Computed values

Calculations on YFe4Sb12 in No. 204 with r2SCAN yield a volume of 22.6 Å3/atom.